First-principles data

TaSi2 (space group P6_222), random vacancies on the Ta sublattice, defect-to-lattice-site ratio 5.8:100, corresponding to 17% of the tantalum positions; PBEsol; closest Ta···Ta contact 3.12 angstrom; shortest Ta–Si distance 2.51 angstrom; closest Si···Si contact 2.42 angstrom